{"compound": "1T-hafnium disulphide", "system": "2D form, 1 layer", "method": "HSE06@PBE", "E_vac − E_VBM [eV]": 6.89}